DFT results

## m-hafnium oxide, substitutional N impurity at the O site, charge state +4, 3-fold coordinated O site, C1 symmetry
PBEsol at r2SCAN's lattice results
average distance between the defect N atom and 2 neighboring O atoms: 1.362 Å